La0.5Bi0.5GaO3/PbTiO3 on La0.5Bi0.5GaO3(001)
functional: a dielectric-dependent hybrid+SOC
remark: this method failed a lab check: barrier for electrons
band offset CBM(second layer) − CBM(first layer): -1.146 eV

Bi(0001)/monolayer BiOBr junction
functional: r2SCAN+rVV10 with HSE06 band edges
remark: this method failed a lab check: a barrier's change between two contacts, against spectra
hole Schottky barrier: 3.42 eV

Cu on F-terminated diamond(110)
functional: r²SCAN
interfacial energy γ: -2.94 J m⁻²

B0.9Nb0.1O1.6 in contact with 4H-SiC
functional: r2SCAN with hybrid band edges
remark: a learned potential made the glass; this method failed a lab check: barrier for electrons
band offset CBM(insulator) − CBM(semiconductor): 1.331 eV

AgInTe2(110) (I-42d) covered by NbRu(101) (P4/mmm)
functional: r2SCAN+rVV10
minimum atom–atom distance between film and substrate: 2.63 Å
interfacial dipole energy: 0.00 eV

GaSe(0001) (P6_3/mmc) covered by LaNi2(111) (Fd-3m)
functional: r2SCAN+rVV10
remark: this method failed a lab check: work of separation
work of interfacial separation: 1.32 J m⁻²

interface of ZnSe0.1875Te0.8125 with CdS0.8125Se0.1875, coherently strained to (001)-oriented InP
functional: HSE06+SOC
band offset CBM(second layer) − CBM(first layer): -1.212 eV
band offset VBM(first layer) − VBM(second layer): 1.229 eV
computed band gap Eg of the first layer: 1.887 eV
computed band gap Eg of the second layer: 1.905 eV

AcOCl(001) (P4/nmm) covered by BN(0001) (P6_3/mmc)
functional: r2SCAN+rVV10
work of interfacial separation: 0.26 J m⁻²
minimum atom–atom distance between film and substrate: 3.25 Å
interfacial dipole energy: -0.22 eV

Ni(001) on In2O3(110) (bixbyite structure)
functional: r2SCAN+rVV10
remark: this method failed a lab check: a work of adhesion's change between two substrates
work of separation (WoS): 2.22 J m⁻²
work of adhesion Wad (at most 2γ_metal): 2.22 J m⁻²
angle of contact: 104 °

ErSb on top of AlP(110)
functional: r²SCAN
interfacial energy γ: 0.88 J m⁻²

P42/mnm SnO2(110) on I4/mmm Li2CN2(100)
functional: r2SCAN+rVV10 with HSE06 band edges
band offset VBM(film) − VBM(substrate): -1.99 eV
band offset CBM(film) − CBM(substrate): -4.06 eV

ZrTe2(0001) (P-3m1)/Ca4P2O(101) (I4/mmm) interface
functional: r2SCAN+rVV10 with HSE06 band edges
remark: this method failed a lab check: a barrier's change between two metals on one substrate
electron Schottky barrier: 1.76 eV
hole Schottky barrier: 0.27 eV